Compound & Symmetry & System & Method & Remark & Result \\
\hline
a-In–Ga–Zn–O with cation ratio In:Ga:Zn = 1:3:2 & - & O atom (bonded to 2 In and 1 Ga; 3.22 Å from the defect) at an O vacancy with one H 2.5 Å away (charge -1; as H on metal; the missing O was bonded to 2 In, 1 Ga and 1 Zn; the metals nearest to the vacant site are In at 1.8 Å, In at 1.9 Å, Ga at 2.3 Å, Zn at 2.5 Å and Zn at 3.7 Å) & r²SCAN & not checked against measurements; a learned potential made the glass; metals trap two of the electrons, and in HSE06 such forms are almost never as stable as charge +1; without the cell's charged background, about 0.2 eV higher per unit of positive charge; with the core hole its sign may differ & initial-state oxygen 1s core-electron binding energy minus its mean value in the film without defects 0.15 eV; defect-induced initial-state shift in the O 1s binding energy of the same atom -0.05 eV \\
adsorbate-free Ag(111) surface & - & ordered monolayer of the sulfonic acid C18H38O3S (R-SO3H → RSO3* + ½ H2, R = octadecyl), 1-molecule cell, 4.63 molecules/nm² & rev-vdW-DF2 & this kind of calculation missed its lab check; such tilts were far too large & chain tilt θ$_t$ away from the perpendicular to the surface 38 deg \\
t-Hf$_{0.5}$Zr$_{0.5}$O$_2$ (space group P42/nmc) with 3.12% Mg on cation sites, 1.56% compensating V_O and 1.56% uncompensated V_O, each per O site & - & zero pressure, one Zr$_{16}$Hf$_{15}$MgO$_{62}$ SQS & PBEsol & the same calculation in r2SCAN+rVV10 missed its lab check & ΔE vs. Pca2_1 31.3 meV per formula unit \\
oxygen-vacancy–nitrogen complex near the interface of m-HfO$_2$(001) grown on a-SiO$_2$ & - & d$_{int}$ = 0.6 Å (in a-SiO$_2$, from interface #1) & TASK & one site in one model; includes a wider rearrangement of the stack; its depth differs with its charge; the same calculation in HSE06 missed its lab check & trap level E$_t$(+3/+2) above E$_V$ of monoclinic HfO$_2$ 0.91 eV \\
monoclinic ZrO2 & P21/c & Co on Zr's site, charge -1, spin 2, about C1 symmetry, nucleus: Co with 5 O at 1.89 to 2.30 Å, part of the defect and with the most spin & PBEsol on HSE06 geometries & not checked against measurements & e²Qq/h (⁵⁹Co) 154 MHz \\
surface step RhCl* + H* → Rh* + HCl* on a Rh(100) surface & - & - & RPBE//rev-vdW-DF2 & freeing the products takes more than this barrier; no saddle, and the path may rise further; a reactant or product has no intact minimum & barrier along the proposed path, relative to the separately adsorbed reactants 1.44 eV \\
zero-bias junction of w-Ga$_{0.67}$Sc$_{0.33}$N(0001) with Ni-terminated NiAl(001) on both sides & - & film of 8 cation planes, ordered alloy, rarer cation arranged in zigzag chains, NiAl in the CsCl structure strained in-plane to the film, abrupt interfaces and a single domain, plane 1 at the interface P points away from & r2SCAN+rVV10 & not checked against measurements & Fermi-level density of states of cation layer 1 0.023 per eV per cation; Fermi-level density of states of cation layer 2 0.0033 per eV per cation; Fermi-level density of states of cation layer 3 0.00042 per eV per cation; Fermi-level density of states of cation layer 4 9.5e-05 per eV per cation; Fermi-level density of states of cation layer 5 0.00029 per eV per cation; Fermi-level density of states of cation layer 6 0.0019 per eV per cation \\
Co(CO)$_3$(NO)* → Co(CO)$_3$* + NO* over CoSi(100) terminated by Co and Si, I precoverage 4.3 nm⁻² & - & surface cell area 1.17 nm² & harmonic transition-state theory on RPBE//rev-vdW-DF2 & any barrier to entering the layer is left out; may be too fast, as any rise to the separated fragments isn't counted & decadic logarithm of the reactive sticking coefficient at 300 °C in the absence of blocking by the layer -14.3 \\
amorphous In-Ga-O (In:Ga = 1:2) containing one interstitial N$_2$ molecule & - & mean over near-void sites & HSE06 (relaxed in HSE06) + transition-state theory with r2SCAN prefactors & a learned potential made the glass; not checked against measurements; a lower hop is often missed; one hop doesn't show how mobile it is & log10 rate of the lowest-barrier N$_2$ diffusion hop, in s⁻¹, charge state 0, T = 100 °C -10.2; log10 rate of the lowest-barrier N$_2$ diffusion hop, in s⁻¹, charge state 0, T = 250 °C -3.6; log10 rate of the lowest-barrier N$_2$ diffusion hop, in s⁻¹, charge state 0, T = 400 °C 0.1 \\
gas-phase reaction MoH$_2$(O)Cl$_2$ + H$_2$ → MoH$_3$(O)Cl + HCl & - & - & transition-state theory with Eckart tunneling on PBE0-D3(BJ)//ωB97X-D3(BJ) (ωB97X-V for some structures) & the same calculation in ωB97M-V missed its lab check on rates & log₁₀[k$_∞$(100 °C)/(cm³ molec⁻¹ s⁻¹)] -29.2; log₁₀[k$_∞$(200 °C)/(cm³ molec⁻¹ s⁻¹)] -25.6; log₁₀[k$_∞$(300 °C)/(cm³ molec⁻¹ s⁻¹)] -23.2; log₁₀[k$_∞$(400 °C)/(cm³ molec⁻¹ s⁻¹)] -21.6 \\
Ir(111), with a quarter layer of O in fcc hollows (2×2) & - & C atom (in C10H10Co2O4; bonded to O and Co, and to Ir of the surface) of reacted dicobalt hexacarbonyl tert-butylacetylene (split into C10H10Co2O4 (on Ir), CO (on Ir and O) and CO2 (with O from the slab, with no bond to the surface)), coverage 0.98 per nm² & PBEsol ΔSCF on r2SCAN+rVV10 geometries & not checked against measurements; other products may be lower & core-level C 1s binding-energy shift (relative to C bonded to O and Co in gaseous CCTBA, a mean over 6 such atoms, after adding the adsorbate-free surface's work function) -1.77 eV \\
B at the (20$\bar{2}$1)[1$\bar{2}$10] symmetric tilt grain boundary in hcp Ru & - & interstitial, 1.39 solute atoms/nm² & PBEsol + Landauer transport & the same calculation in r2SCAN missed its lab check on pure metals' clean boundaries; may not be converged & ΔRA relative to the clean boundary -0.020 fΩ m²; AR 0.452 fΩ m²; average electron reflection coefficient 40.3 %; area-normalised Landauer conductance, G/A 0.8915 ×10¹⁵ S/m² \\
solid C12H28GeN2S2Te (SMILES CN(C)CC(C)(C)[S][Ge]1([Te-])[S]C(C)(C)C[N+]1(C)C) & - & molecular crystal, SG P21/c, 4 f.u./primitive cell & r2SCAN-D4//rev-vdW-DF2 & the same calculation in rev-vdW-DF2 missed its lab check on differences between like compounds & electronic energy change on sublimation (no vibrational terms) 126.7 kJ/mol; heat of sublimation at 298 K (approximated as static energy − 2RT) 121.7 kJ/mol; D4 London dispersion contribution to the sublimation energy (no vibrations) 76.1 kJ/mol \\
a 3-atom Mo cluster on 4H-SiC(0001), with one H on each top Si atom & - & lowest form found, including any reaction with the surface & PBEsol & the same calculation in r2SCAN+rVV10 missed its lab check; it reacts with the surface, and a lower structure may well be missing & E$_b$/n relative to isolated adatoms (positive = attractive) 1.68 eV \\
gallium phosphide & - & P-site vacancy (VP), net magnetization 1 μB (q = 0), 0 μB (q = -1) & HISS & one charge is never the lowest (negative U); this method missed its lab check & charge-state transition level (0/-) referenced to the VBM 1.37 eV; charge-state transition level (0/-) under the CBM 1.17 eV \\
gaseous SbMe3 & - & name: trimethylantimony & binary-encounter-Bethe (BEB) theory on G0W0 levels//ωB97X-D3(BJ) & not checked against measurements & incident electron energy at maximum ionization cross section 64 eV \\
Pbcn-phase HfO$_2$ with Al and V substituting 3.12% and 3.12% of the cations, respectively & - & zero pressure, one Hf$_{30}$AlVO$_{64}$ SQS & LDA & not checked against measurements & smallest pseudocubic lattice constant 4.861 Å; pseudocubic lattice parameter b$_{pc}$, with a$_{pc}$ ≤ b$_{pc}$ ≤ c$_{pc}$ 5.109 Å; longest pseudocubic axis 5.607 Å \\
(110) surface of germanium with every outermost atom terminated by a single fluorine atom & - & etch step (*Ge)(*GeF)2GeF + HF(g) → (*GeF)2GeF2 + *GeH (HF breaking the Ge-Ge back bond), 1.36 nm² surface cell & HSE06-D3(BJ)//r2SCAN+rVV10 with a ωB97M-V cluster correction & r2SCAN+rVV10 missed its lab check on barriers & E$_a$ (from the adsorbed state) 1.58 eV; transition-state energy relative to the separated reactants 1.26 eV; back-reaction barrier 1.16 eV; overall forward barrier (maximum energy rise between any two states in reaction order) 1.58 eV \\
crystalline CuBr & F-43m & etch reaction CuBr(s) + 2 NH3(g) → CuBr(NH3)2(g) & HSE06-D3(BJ)//r2SCAN+rVV10 & only r2SCAN+rVV10 has a lab check's verdict & overall reaction energy per removed atom 0.54 eV \\
reaction SiH$_2$I$_2$* → SiHI$_2$* + H* on Si-terminated PtSi(011) (axes b < a < c) precovered with 10.1 F per nm² & - & surface cell area 1.58 nm² & harmonic transition-state theory on optB88-vdW//rev-vdW-DF2 & the same calculation in rev-vdW-DF2 missed its lab check on clean surfaces' barriers; the layer has a lower arrangement that the search missed; the surface itself rearranges; counts from the reactant's rearranged layer; the top may be too high, as its layer is in a higher form than the reactant's; may include a further rebuilding of the surface; any barrier to entering the layer is left out & decadic logarithm of the reactive sticking coefficient at 300 °C in the absence of blocking by the layer -3.3 \\
clean rutile TiO$_2$ (110) surface & - & ordered monolayer of the phosphonic acid C10H6F17O3P (R-PO(OH)2 → RPO3H* + H*, R = 1H,1H,2H,2H-perfluorodecyl, H* on a surface anion), 2-molecule cell, 3.49 molecules/nm² & rev-vdW-DF2 & this kind of calculation missed its lab check; sensitive to the slab's thickness & monolayer thickness d between the uppermost atoms of the uncoated substrate and of the molecules, neglecting H 15.5 Å \\
the reactant complex of the gas-phase insertion ScCp2Cl + SiH2 → Sc(SiH2Cl)Cp2 & - & singlet & PW6B95-D3(BJ)//ωB97X-D3(BJ) & not checked against measurements & enthalpy minus the summed enthalpies of the isolated reactants, all at 298 K -113.0 kJ/mol \\
gas-phase reaction [Sr(Me-amd)2]2 → 2 Sr(Me-amd)2 & - & Me-amd: N,N'-dimethylacetamidinato & a collision-limit estimate on r2SCAN-D4//PBE0-D3(BJ) & not checked against measurements & log10 of the upper-bound first-order rate constant (s⁻¹) in the high-pressure limit at 200 °C -1.5; log10 of the upper-bound first-order rate constant (s⁻¹) in the high-pressure limit at 300 °C 2.0; log10 of the upper-bound first-order rate constant (s⁻¹) in the high-pressure limit at 400 °C 4.5 \\
gaseous Ru(iPrCp)2 & - & name: bis(isopropylcyclopentadienyl)ruthenium & G0W0@ωB97X-D3(BJ)//ωB97X-D3(BJ) & not checked against measurements & binding energy of the occupied level numbered 1 from the HOMO, degenerate sets counted once 7.2 eV; binding energy of the occupied level numbered 2 from the HOMO, degenerate sets counted once 8.3 eV; binding energy of the occupied level numbered 3 from the HOMO, degenerate sets counted once 9.8 eV; binding energy of the occupied level numbered 4 from the HOMO, degenerate sets counted once 11.7 eV; binding energy of the occupied level numbered 5 from the HOMO, degenerate sets counted once 12.0 eV; binding energy of the occupied level numbered 6 from the HOMO, degenerate sets counted once 12.4 eV \\